DFT results

TiTe [I41md], neutral Te vacancy, 36-atom cell, Ti-rich
functional: PET-OMat-S (machine-learned potential)
formation energy: 2.25 eV

In3Al2P4As [Imm2]
functional: DFT-PBEsol
hole eff. mass (directional harmonic avg.): 0.207 m_e
modulus of rigidity (Hill average): 35.57 GPa
modulus of elasticity (Hill average): 91.59 GPa
Poisson's ratio from the Hill-averaged bulk and shear moduli: 0.288
Vickers hardness predicted by an empirical model: 5.371 GPa

Ca6Mg5Al [Immm]
functional: PET-MAD-S 1.6 (machine-learned potential)
incompressibility: 27 GPa

(010)-oriented Na6CdGe2 surface [C2/m], 10.4 Å film
functional: DFT (r2SCAN)
N(E) within ~0.2 eV of EF: 0.207 states/eV per atom

Li2MgCl4 [Cmmm], Ca substituting for Mg, 1 in 4
functional: hybrid DFT (HSE06)
remark: doubtful: it includes the strain energy of another functional's geometry
energy of substitution: -1.25 eV

Cu2Ag2TiTe4 [C2]
functional: PET-OMat-S (machine-learned potential)
ΔHf: -0.29 eV/atom

(110)-oriented Zr3Fe surface [P4/mmm], 9.0 Å film
functional: DFT-PBEsol
work function: 3.90 eV

Au8Sb, film with its surfaces parallel to the (110) planes, about 13 Å thick
functional: HISS
work function: 4.92 eV

MgZn3STe3 [Pm]
functional: hybrid DFT (HSE06)
calculated Eg: 1.50 eV

RbNbAsO5Cl [P4/nmm], neutral Vac(Cl), 36-atom cell
functional: r2SCAN+rVV10
total spin magnetic moment of the cell: 1 Bohr magnetons
highest spin moment of any atom: 0.384 Bohr magnetons

(11-20)-oriented Fe5Si surface [P-3m1], 3.9 Å film
functional: DFT (r2SCAN)
remark: doubtful: it includes the strain energy of another functional's geometry
surface energy σ: 2.27 J/m^2

TaGeTe4, Bi(Ge) in a sheet, 1 in 6
functional: DFT (LDA)
remark: doubtful: it includes the strain energy of another functional's geometry
energy of substitution: 0.68 eV

Li2TlAsSe4 [I-42m]
functional: SevenNet-0 (machine-learned potential)
remark: doubtful: it relaxed to a cell whose proportions differ from the given one's by over 8%
elastic stiffness coefficient c44: 5.69 GPa
frequency of the highest optical mode at Γ in the computed cell: 255.3 cm⁻¹
Poisson's ratio from the Hill-averaged bulk and shear moduli: 0.361
polycrystalline longitudinal sound velocity: 2.263 km/s
vt (polycrystal): 1.054 km/s
Debye temperature from elastic constants: 119.7 K

AlGaS2Se [Cc]
functional: DFT-PBEsol
mean atomic volume: 24.3 Å^3/atom

rock salt titanium mononitride, Re(Ti), 1 in 16
functional: DFT-PBEsol
remark: doubtful
energy of substitution: 4.90 eV

GeSi5C2 [P3m1], N(C) (next to 4 Si), 1 in 8
functional: DFT (r2SCAN)
lattice constant a: 3.443 Å
lattice constant c: 11.77 Å
⟨dNN⟩ (dopant site, 4-fold coordination): 2.052 Å
per-atom volume change ΔV/V0: 0.343 %

L12 AuCu3 [Pm-3m]
functional: WC
N(E) within ~0.4 eV of EF: 0.275 states/eV per atom

HgZn3Se2Te2 [P3m1], Bi(Se) (next to 4 Zn), 1 in 8
functional: DFT (r2SCAN)
remark: doubtful: the moment doesn't fit the electron count, so bands are partly filled on this k-mesh
total spin magnetic moment of the cell: 0.555 Bohr magnetons
highest spin moment of any atom: 0.085 Bohr magnetons

(11-20)-oriented Hf2CSe surface [R3m], 10.1 Å film
functional: DFT (r2SCAN)
surface energy σ: 2.14 J/m^2

(100)-oriented Hg2SnSiAs4 surface [I-4], 9.0 Å film
functional: DFT-PBEsol
surface energy σ: 0.53 J/m^2

CdHg2Te3 [I-4m2]
functional: DFT (r2SCAN)
mean atomic volume: 35.4 Å^3/atom

triclinic CaGe2O5, B(Ge) (site 1 of 3), 1 in 8
functional: hybrid DFT (HSE06)
calculated energy gap between occupied and unoccupied states: 2.269 eV
total spin magnetic moment of the cell: 1 Bohr magnetons
highest spin moment of any atom: 0.510 Bohr magnetons

(11-20)-oriented Ta2CN surface [P3m1], 8.1 Å film
functional: DFT-PBEsol
work function: 4.17 eV

(010)-oriented LiVF6 surface [C2/m], 10.8 Å film
functional: HISS
calculated Eg: 5.42 eV

LuPdSn [P31m], neutral Lu(i), 27-atom cell
functional: r2SCAN+SOC
N(E) within ~0.4 eV of EF: 0.370 states/eV per atom

(100)-oriented RbLi2F3 surface [Immm], 9.6 Å film
functional: DFT-PBEsol
surface energy σ: 0.42 J/m^2

Ti3Ir2NiSi3 [P-62m]
functional: DFT (r2SCAN)
ΔHf: -0.80 eV/atom

Si3C2Ge [Pmn2_1]
functional: PET-OMat-S (machine-learned potential)
mean atomic volume: 13.1 Å^3/atom

MgScZr2 [Pmm2]
functional: DFT (LDA)
calculated Eg: 0.00 eV

(10-10)-oriented Hf6Sb2As surface [P-62m], 6.5 Å film
functional: vdW-DF
remark: doubtful: it includes the strain energy of another functional's geometry
surface energy σ: 1.26 J/m^2

TaNbWMo, film with its surfaces parallel to the (110) planes, about 9 Å thick, with Ru for the outermost Mo
functional: DFT (r2SCAN)
calculated Eg: 0.00 eV

TiIrCoAl [P4mm], neutral Ir vacancy, 32-atom cell
functional: DFT-PBEsol
N(E) within ~0.4 eV of EF: 0.601 states/eV per atom